Calculated properties

Crystal  Symmetry  Method  zz component of the Ru electric-field-gradient tensor in its principal axis system [×10²¹ V/m²]  Asymmetry parameter of the electric field gradient at Ru  Magnitude of the Ru quadrupole coupling constant [MHz]  Highest nuclear quadrupole resonance frequency of ruthenium [MHz]  zz component of the Sn electric-field-gradient tensor in its principal axis system [×10²¹ V/m²]  Asymmetry parameter of the electric field gradient at Sn
CeRuSn  C2/m  r2SCAN meta-GGA  23.0  0.10  256  76.7  -15.4  0.87